First-principles data

formula	space group	case	functional	result
TaW4Ir5(110) surface	P4/mmm, No. 123	thickness t = 5.9 Å	DFT (PBEsol)	density of electronic states g(E) within roughly 0.2 eV on either side of the Fermi level 0.983 states/eV per atom
K2HfH6	P-62m, No. 189	-	r2SCAN meta-GGA	average volume per atom 12.5 Å³/atom
HfTi3Au4	Fmm2, No. 42	-	r2SCAN meta-GGA	mean bond length at the Hf site for 12-fold coordination 2.934 angstrom
Ti2V2GeSi	P4mm, No. 99	vanadium-site Ta, 1 out of 8	DFT (PBEsol)	density of electronic states g(E) within roughly 0.4 eV on either side of the Fermi level 0.584 states/eV per atom
YScCu	I4mm	-	r2SCAN meta-GGA	average volume per atom 22.5 Å³/atom
silver(311) surface	-	thickness t = 12.2 Å	r2SCAN meta-GGA	mean nearest-neighbour (NN) spacing 2.848 angstrom; film thickness measured between the outermost atomic centers 10.93 angstrom; shortest interatomic distance 2.822 angstrom
ZrSnTeS3	-	sheet	MS-B86bl	density of electronic states g(E) within roughly 0.4 eV on either side of the Fermi level 0.176 states/eV per atom
zinc silicate phase II	-	Zn-site Fe, 1 out of 12	r2SCAN+rVV10	net μ_spin per cell 4 μB; highest spin moment of any atom 3.419 μB
V2WRh(110) surface	P4/mmm, No. 123	thickness t = 4.3 Å	r2SCAN meta-GGA	density of electronic states g(E) within roughly 0.2 eV on either side of the Fermi level 0.893 states/eV per atom
ZnWN2	P6_3/mmc, No. 194	-	r2SCAN meta-GGA	calculated lowest direct bandgap 1.797 eV
ZrTi3C2S2(11-20) surface	P3m1, No. 156	thickness t = 4.8 Å	HSE06 hybrid DFT	density of electronic states g(E) within roughly 0.2 eV on either side of the Fermi level 0.242 states/eV per atom
BaSe2O5	C2/c	sheet, 2 layers	r2SCAN+rVV10	ionization potential (IP) 6.51 eV
Mg4Ag5Sn(110) surface	P4/mmm, No. 123	thickness t = 4.8 Å	DFT (PBEsol)	specific surface energy 0.78 J/m^2
scandium pyrogermanate	P2_1/c, No. 14	-	SevenNet-0 (machine-learned potential)	ΔHf -2.58 eV/atom
Ag4Sb3AsSe4	Pm, No. 6	-	r2SCAN meta-GGA	D_calc 5.765 g/cc; mean nearest-neighbour (NN) spacing 2.558 angstrom; a-axis lattice constant 6.302 angstrom; length of lattice vector b 4.274 angstrom; c lattice constant 12.70 angstrom; cell angle beta (conventional cell) 90.26 deg
Fe2AlSi	P4/mmm, No. 123	-	DFT (PBEsol)	density of electronic states g(E) within roughly 0.2 eV on either side of the Fermi level 0.876 states/eV per atom; average Fermi velocity 2.821 10⁵ m/s; modulus of rigidity (Hill average) 138.3 GPa; Young's modulus (Voigt–Reuss–Hill average) 344.6 GPa; second-order elastic constant C11 383.2 GPa; second-order elastic constant C12 153.3 GPa